When BiPtSe (P213) is calculated with r2SCAN+rVV10, the total magnetic moment per atom is 0.00 μ_B/atom. We ran DFT-r2SCAN on Sn2Cs2O3 (R-3m) and found that its total magnetic moment per atom is 0.00 μ_B/atom. When RuTh3 (C2/m) is calculated with DFT-r2SCAN, the total magnetic moment per atom is 0.00 μ_B/atom. When K3NbS4 (I-43m) is calculated with DFT-r2SCAN, the total magnetic moment per atom is 0.00 μ_B/atom. We ran DFT-r2SCAN on MgTiRh2 (Fm-3m) and found that its total magnetic moment per atom is 0.00 μ_B/atom. When Hg2Sr (P6/mmm) is calculated with DFT-r2SCAN, the total magnetic moment per atom is 0.00 μ_B/atom. When PtCs2 (P-3m1) is calculated with DFT-r2SCAN, the total magnetic moment per atom is 0.00 μ_B/atom. When Be3Mg4Si3O13 (P-43n) is calculated with r2SCAN+rVV10, the total magnetic moment per atom is 0.00 μ_B/atom. When NaMgAlF6 (Imma) is calculated with DFT-r2SCAN, the total magnetic moment per atom is 0.00 μ_B/atom. When TcTi2Si6 (I4/mmm) is calculated with DFT-r2SCAN, the total magnetic moment per atom is 0.00 μ_B/atom. When Hg4Ag5P8Cl5 (C2/m) is calculated with r2SCAN+rVV10, the total magnetic moment per atom is 0.00 μ_B/atom. We ran DFT-HSE06 on CuLiSe (P4/nmm) and found that its total magnetic moment per atom is 0.00 μ_B/atom. We ran r2SCAN+D4 on AlGaTe2 (R3m) and found that its total magnetic moment per atom is 0.00 μ_B/atom. When SnZr3 (Pm-3m) is calculated with DFT-PBEsol, the total magnetic moment per atom is 0.00 μ_B/atom. When K2PbW2O8 (R-3m) is calculated with r2SCAN+rVV10, the total magnetic moment per atom is 0.00 μ_B/atom. We ran DFT-r2SCAN on KTaB2O6 (R-3) and found that its total magnetic moment per atom is 0.00 μ_B/atom. When SnHg3F6 (Pa-3) is calculated with DFT-r2SCAN, the total magnetic moment per atom is 0.00 μ_B/atom. We ran r2SCAN+rVV10 on BaC4O4 (I4/mcm) and found that its total magnetic moment per atom is 0.00 μ_B/atom. When Zr3Lu2O9 (P-1) is calculated with DFT-r2SCAN, the total magnetic moment per atom is 0.00 μ_B/atom. We ran r2SCAN+rVV10 on VO2F (Cc) and found that its total magnetic moment per atom is 0.00 μ_B/atom. When SnK2F6 (P31c) is calculated with DFT-r2SCAN, the total magnetic moment per atom is 0.00 μ_B/atom. When Cr2PbSe4 (P2/m) is calculated with DFT-r2SCAN, the total magnetic moment per atom is 0.86 μ_B/atom. We ran DFT-r2SCAN on Hg2Rh (Fm-3m) and found that its total magnetic moment per atom is 0.00 μ_B/atom. When TlKGe (P63/mmc) is calculated with r2SCAN+rVV10, the total magnetic moment per atom is 0.00 μ_B/atom. When BaRhH3 (Pm-3m) is calculated with DFT-r2SCAN, the total magnetic moment per atom is 0.00 μ_B/atom. When TlCNO (Ima2) is calculated with r2SCAN+rVV10, the total magnetic moment per atom is 0.00 μ_B/atom. When PbLiCsS2 (I-4m2) is calculated with DFT-r2SCAN, the total magnetic moment per atom is 0.00 μ_B/atom. When GaKAsH (P3m1) is calculated with DFT-r2SCAN, the total magnetic moment per atom is 0.00 μ_B/atom. When HgSrS2 (R-3m) is calculated with DFT-HSE06, the total magnetic moment per atom is 0.00 μ_B/atom. When SrBaS2 (R-3m) is calculated with DFT-HSE06, the total magnetic moment per atom is 0.00 μ_B/atom. When LiMg2Sn2 (P-3m1) is calculated with DFT-r2SCAN, the total magnetic moment per atom is 0.00 μ_B/atom. When Ga2S3 (Cm) is calculated with DFT-r2SCAN, the total magnetic moment per atom is 0.00 μ_B/atom.